Formula	Space group	Case	Theory	Remark	Result
alpha-quartz silica	P3221	Ge_{Si}-N_{O} complex, charge +1, spin 1, about C1 symmetry, nucleus: O with 1 Si at 1.63 Å and 1 Ge at 1.70 Å, 2.89 Å from the atom with the most spin	HSE06 hybrid DFT	-	isotropic part of the ¹⁷O hyperfine tensor 0.30 MHz; anisotropic part b of the ¹⁷O hyperfine interaction (A∥ = a_iso + 2b) -1.96 MHz; ¹⁷O quadrupole coupling constant -7.18 MHz; EFG asymmetry (V_xx − V_yy)/V_zz 0.38; spin density integrated over the atom's Voronoi cell 0.021 electrons; N_p↑ − N_p↓ in the atom's PAW sphere 0.019 electrons
HfZrO4 (HZO)	Pc	point defect Fe_{Hf}, polar orthorhombic phase, Hf and Zr in alternate (001) planes, charge -1, spin 5/2, about C1 symmetry, nucleus: O with 1 Hf at 2.02 Å, 1 Fe at 2.07 Å and 1 Zr at 2.12 Å, 2.07 Å from the atom with the most spin	HSE06 hybrid DFT	-	isotropic part of the ¹⁷O hyperfine tensor -11.1 MHz; anisotropic part b of the ¹⁷O hyperfine interaction (A∥ = a_iso + 2b) -2.76 MHz; ¹⁷O quadrupole coupling constant 1.97 MHz; EFG asymmetry (V_xx − V_yy)/V_zz 0.80; spin density integrated over the atom's Voronoi cell 0.100 electrons; l = 0 projected spin population in the atom's PAW sphere 0.007 electrons
theta-alumina	-	point defect Va_{Al}, charge +1, spin 1, on the Al site with 4 O at a mean 1.77 Å, about C1 symmetry, nucleus: O with 4 Al at 1.81 to 2.03 Å, 2.65 Å from the atom with the most spin	PBEsol on HSE06 geometries	the state is in doubt	isotropic part of the ¹⁷O hyperfine tensor -2.32 MHz; anisotropic part b of the ¹⁷O hyperfine interaction (A∥ = a_iso + 2b) -3.45 MHz; ¹⁷O quadrupole coupling constant -1.03 MHz; spin density integrated over the atom's Voronoi cell 0.040 electrons
monoclinic HfO2	P21/c	interstitial Ti, charge -1, spin 1/2, about C1 symmetry, nucleus: O with 1 Ti at 2.15 Å and 4 Hf at 2.15 to 2.27 Å, 2.15 Å from the atom with the most spin	r²SCAN on HSE06 geometries	in a test radical the isotropic part was over 25% off the all-electron value	isotropic part of the ¹⁷O hyperfine tensor -11.3 MHz; anisotropic part b of the ¹⁷O hyperfine interaction (A∥ = a_iso + 2b) -0.75 MHz
InGaZnO4 (IGZO)	P2/m	Sn_{Ga}-Va_{Ga} complex, Ga and Zn ordered in rows, charge -1, spin 1/2, about C1 symmetry, nucleus: O with 3 In at 2.09 to 2.11 Å, 3.17 Å from the atom with the most spin	DD-PBE0 on HSE06 geometries	this charge is never the stable one	isotropic part of the ¹⁷O hyperfine tensor -5.39 MHz; anisotropic part b of the ¹⁷O hyperfine interaction (A∥ = a_iso + 2b) -4.43 MHz; ¹⁷O quadrupole coupling constant 3.23 MHz; spin density integrated over the atom's Voronoi cell 0.024 electrons
MgO (magnesium oxide)	-	point defect Va_{Mg}, charge +1, spin 3/2, about C2v symmetry, nucleus: O with 6 Mg at 2.07 to 2.15 Å, 2.95 Å from the atom with the most spin, mean of 4 alike	DD-PBE0 on HSE06 geometries	HSE06, which gave the structure, may spread the hole too far	isotropic part of the ¹⁷O hyperfine tensor -0.66 MHz; anisotropic part b of the ¹⁷O hyperfine interaction (A∥ = a_iso + 2b) -1.38 MHz; ¹⁷O quadrupole coupling constant -0.64 MHz; spin density integrated over the atom's Voronoi cell 0.021 electrons
m-zirconia	-	point defect Ge_{Zr}, charge -1, spin 1/2, about C1 symmetry, nucleus: O with 3 Zr at 2.08 to 2.19 Å, 2.57 Å from the atom with the most spin	r²SCAN on HSE06 geometries	this charge is never the stable one; in a test radical the isotropic part was over 25% off the all-electron value	isotropic part of the ¹⁷O hyperfine tensor -33.8 MHz; anisotropic part b of the ¹⁷O hyperfine interaction (A∥ = a_iso + 2b) -4.96 MHz
tetragonal SrTiO3	I4/mcm	Cu on Ti's site, charge -2, spin 1/2, about C1 symmetry, nucleus: O with 1 Ti at 1.86 Å, 1 Cu at 1.98 Å and 4 Sr at 2.69 to 2.78 Å, 1.98 Å from the atom with the most spin, mean of 2 alike	PBEsol on HSE06 geometries	some of the distortion may be the host's own	isotropic part of the ¹⁷O hyperfine tensor -49.2 MHz; anisotropic part b of the ¹⁷O hyperfine interaction (A∥ = a_iso + 2b) -15.6 MHz; ¹⁷O quadrupole coupling constant -2.70 MHz; spin density integrated over the atom's Voronoi cell 0.097 electrons
wurtzite ZnO	P63mc	N on O's site, charge 0, spin 1/2, about Cs symmetry, nucleus: O with 4 Zn at 1.98 to 1.99 Å, 3.14 Å from the atom with the most spin	r²SCAN on HSE06 geometries	its structure isn't quite that of the measured centre; in a test radical the isotropic part was over 25% off the all-electron value	isotropic part of the ¹⁷O hyperfine tensor -12.3 MHz; anisotropic part b of the ¹⁷O hyperfine interaction (A∥ = a_iso + 2b) -8.97 MHz